Q: What does PBEsol on rescaled r²SCAN geometries give for Ar hopping between interstitial positions in metallic rhodium (space group Fm-3m, no. 225) (remark: not checked against measurements; the small cell strains the interstitial, raising its energy; the small cell strains the saddle, raising its energy)?
A: The 3D migration energy barrier Em without zero-point correction is 0.70 eV and the energy barrier to diffusion in 3D with zero-point vibrational energy from r2SCAN is 0.68 eV.

Task: estimate the r²SCAN+rVV10 on rescaled r²SCAN geometries result for O migration by the interstitial mechanism in RhAl (space group Pm-3m) (remark: not checked against measurements).
Answer: 3D migration energy barrier Em without zero-point correction 0.34 eV and energy barrier to diffusion in 3D with zero-point vibrational energy from r2SCAN 0.33 eV

Q: What does RPBE on rescaled r²SCAN geometries give for C migration by the interstitial mechanism in Mo (space group Im-3m) (remark: the same calculation in r2SCAN missed its lab check on diffusivities)?
A: The 3D migration energy barrier Em without zero-point correction is 1.28 eV and the energy barrier to diffusion in 3D with zero-point vibrational energy from r2SCAN is 1.24 eV.

Q: What does RPBE on rescaled r²SCAN geometries give for B hopping between interstitial positions in nickel monosilicide (space group Pnma, no. 62) (remark: not checked against measurements; a lower path may have been missed)?
A: The 3D migration energy barrier Em without zero-point correction is 1.31 eV and the energy barrier to diffusion in 3D with zero-point vibrational energy from r2SCAN is 1.32 eV.